Calculated properties

## F diffusion along the coincident-site Rh(111)/TaN(0001) heterointerface (N-terminated, WC-type TaN), 16:13 coincidence cell, rotation angle 13.9°, TaN strained by 1.5% and 1.5%
GGA-PBEsol results
remark: the same calculation in r2SCAN missed its lab check; an idealized interface
F–V pair migration energy along [1̄01] (Rh sites): 2.39 eV
F–V pair migration energy along [12̄1] (Rh sites): 2.39 eV

## F migration along the Σ5 (310)[001] symmetric tilt grain boundary in fcc Rh
GGA-PBEsol results
remark: the same calculation in r2SCAN missed its lab check
F–V pair migration energy along [001] (Rh sites): 1.09 eV
F–V pair migration energy along [13̄0] (Rh sites): 1.26 eV
F interstitial migration barrier along [001]: 1.61 eV
F interstitial migration barrier along [13̄0]: 1.05 eV